Calculated properties

crystal & case & method & remark & ΔE$_{r}$ (products adsorbed on the surface) [eV] & reaction energy to the separated products [eV] & desorption energy E$_{des}$ of the gas-phase product [eV] \\
\hline
amorphous HfO2 with 6.7 OH per nm² & reaction FC6H4NH2* → FC6H4NH2 at a full inhibitor layer of FC6H4NH2 (bound by FC6H4NH2 + OH* → C6H5NF* + H2O; 3.3 per nm²), 1.19 nm² cell & optB88-vdW//r²SCAN+rVV10 & r2SCAN+rVV10 missed its lab check on layers' densities and losses; one patch of a glass that a learned potential made & -0.06 & 1.33 & 1.40 \\